Simulation summary

| formula | case | method | remark | activation barrier (from the adsorbed state) [eV] | transition-state energy (relative to the separated reactants) [eV] | reverse barrier [eV] |
|---|---|---|---|---|---|---|
| bare β-Si3N4(0001) | reaction SiH(NMe2)3 → SiH(NMe2)2* + NMe2* (dissociative adsorption), simulation box cross-sectional area: 1.50 nm2 | RPBE//r2SCAN+rVV10 | r2SCAN+rVV10 missed its lab check on barriers; a higher saddle may lie on the way | 0.35 | -0.41 | 0.01 |